Calculated properties

r²SCAN predicts that the (100) surface of BaSr(O2)2 (space group C2/m) (ending in 2 O over BaSr, from the bulk band edges) has a valence band maximum below the vacuum level of 4.83 eV. r2SCAN with HSE06 band edges predicts that O vacancy in Y3AlO6 (space group Cmc21) (site 8b at 0.16 0.02 0.27, in the growth that favours it most) has a midgap formation energy of -0.18 eV. DD-RSH-CAM gives hydrogen in an interstitial position in 3R-MoSeS a charge-state transition level (+/0) referenced to the VBM of 1.03 eV, a charge-state transition level (+/0) under the CBM of 0.31 eV, a charge-state transition level (0/-) referenced to the VBM of 1.16 eV and a charge-state transition level (0/-) under the CBM of 0.19 eV. r2SCAN with HSE06 band edges gives a terbium vacancy in TbSF (space group P4/nmm) (remark: further charges may be stable) a number of unpaired non-4f electrons (q = +1) of 0.00, a number of unpaired non-4f electrons (q = -1) of 0.00, a number of unpaired non-4f electrons (q = -2) of 1 and a number of unpaired non-4f electrons (q = -3) of 0.00. r2SCAN+rVV10 gives a (10-1)-oriented surface of AgSeS₂O₈ (space group C2/m) (O termination above 2 O) a scalar surface stress ½ Tr f (positive if tensile) of -0.2 N/m. r²SCAN predicts that a (001)-oriented surface of V₃Te₄ (space group C2/m) (Te termination above VTe) has a scalar surface stress ½ Tr f (positive if tensile) of 0.9 N/m. r2SCAN+rVV10 with HSE06 band edges gives a zinc vacancy in ZnSnSb₂ (space group I-42d) (remark: further charges may be stable) a charge-state transition level (0/2-) referenced to the VBM of 0.09 eV and a charge-state transition level (0/2-) under the CBM of 0.48 eV. r2SCAN+rVV10 predicts that a (010)-oriented surface of BaYCuSe₃ (space group Cmcm) (Ba termination above 2 Se) has an energy of occupied surface states above the valence band maximum of 0.16 eV and a scalar surface stress ½ Tr f (positive if tensile) of -0.6 N/m. r2SCAN+rVV10 predicts that a (1-10)-oriented surface of C₁₂H₂₄Br₂FeN₂₄O₆ (space group P-1) (H (out of 3 H) termination above BrO, 2 H (out of 3 H) and H, from the bulk band edges) has a valence band maximum below the vacuum level of 4.98 eV. r2SCAN with HSE06 band edges predicts that a magnesium antisite on the silicon site in Mg₂SiO₄ (space group P-3m1) (remark: further charges may be stable) has a N_unpaired (q = 0) of 2, a N_unpaired (q = -1) of 1 and a N_unpaired (q = -2) of 0.00. r2SCAN with HSE06 band edges gives a sulfur vacancy in BaAgScS₃ (space group Pnma) (Wyckoff position 4c at (0.11, 0.25, 0.86)) (remark: further charges may be stable) a charge-state transition level (2+/0) referenced to the VBM of 0.46 eV and a charge-state transition level (2+/0) under the CBM of 1.43 eV. r2SCAN with HSE06 band edges predicts that sulfur replacing nitrogen in Sc₂(CN₂)₃ (space group R-3c) has a charge-state transition level (+/-) referenced to the VBM of 3.19 eV, a charge-state transition level (+/-) under the CBM of 1.48 eV, a charge-state transition level (-/2-) referenced to the VBM of 4.21 eV, a charge-state transition level (-/2-) under the CBM of 0.46 eV, a charge-state transition level (2-/3-) referenced to the VBM of 4.65 eV and a charge-state transition level (2-/3-) under the CBM of 0.02 eV.